DFT results

NTe in Cmcm, started as Cmcm / r2SCAN+rVV10 (remark: doubtful: two programs disagree under rev-vdW-DF2) / formation energy per atom 0.81 eV/atom
BaHfAsPO8 in Cm / HSE06 / V/N 15.5 Å³ per atom
Na2OsRuF12 in C2 / PBEsol / V/N 14.6 Å³ per atom
Ga3AlPAs3 in Pmm2, -1.5% uniaxial strain along [100] / HSE06 / calculated direct gap E_g,dir 1.846 eV / E_strain 2.110 meV/atom / applied uniaxial stress (σ > 0 for tension) -1.966 GPa
BaCoZnAl in R3m / SevenNet-0 (machine-learned potential) / elastic modulus C44 14.58 GPa / ν_H 0.320 / aggregate compressional wave velocity V_P 3.806 km/s / transverse elastic wave velocity in the polycrystal 1.960 km/s / θ_D from elastic constants 229.7 K
KBa2O6Br in Fm-3m / LDA / bulk modulus B 97 GPa
Pb2SeBr2 in R-3m, -2.4% uniaxial strain along [1-100] / HSE06 / calculated direct gap E_g,dir 2.029 eV
CaMgGe in P-62m / PBE0 (remark: doubtful: the run may have ended in a false, metastable or unconverged electronic or spin state) / calculated E_g 0.26 eV
V2Pd in Cmcm / PET-OMAD-S (machine-learned potential) / V/N 13.4 Å³ per atom
NbIrGe in P-42m / GAM / density of states within about 0.4 eV of the Fermi energy 0.368 states/eV per atom
C2N2 in Pbca, +2% biaxial strain in the (001) plane / HSE06+D3 / unit-cell edge length a 6.266 Å / b 7.313 Å / unit cell dimension c 6.241 Å / density 1.209 g/cc / mean nearest-neighbor separation 1.153 Å / smallest first-neighbour distance of nitrogen 1.153 Å
Ti6Al2C in Fm-3m / MACE-MPA-0 (machine-learned potential) / V/N 15.3 Å³ per atom
BaIr2BAs in I4mm, +1.8% shear strain between [110] and [001] / PET-OMAD-S (machine-learned potential) / E_strain 0.786 meV/atom / shear stress 0.736 GPa
bismuth antimonate in Cmc21 / PBEsol / bulk modulus B 104 GPa
Hg3Zn3Se4Te2 in P3m1, -3% uniaxial strain along [0001] / MACE-MPA-0+D3(BJ) (machine-learned potential) / E_strain 4.926 meV/atom / applied uniaxial stress (σ > 0 for tension) -1.835 GPa
W2TiSiC4 in P3m1 / HSE06 / softest optical mode frequency at q = 0 (negative if unstable) 58.94 cm-1